EtSH adsorbed on Mo(110), with half a layer of O in threefold hollows (2×1), molecular adsorption, coverage 0.89 nm⁻²
functional: r2SCAN+rVV10
remark: at best metastable, as a reacted form is lower in r2SCAN+rVV10
shortest interfacial S-Mo bond, adsorbate S to substrate Mo: 2.45 Å
largest change in S–H bond distance upon adsorption: 0.016 Å